{"formula": "the gas-phase dissociation Pt(CO)3(CNMe)⁻ (in loosely held pieces) → Pt(CO)2(CNMe)⁻ + CO", "case": "CNMe: methyl isocyanide", "xc": "ωB97M-V//ωB97X-D3(BJ)", "remark": "not checked against measurements", "dissociation energy at 0 K [eV]": 0.71}